crystal  space group  system  theory  substitution energy [eV]
ScMoNi6  Pmm2, orthorhombic  substitutional Mn impurity at the Mo site, sublattice concentration 1/4  PET-OMat-S (machine-learned potential)  0.2
Ta2Nb3VC3  P3m1  Cr substituting for V, 1 in 4  HSE06  2.2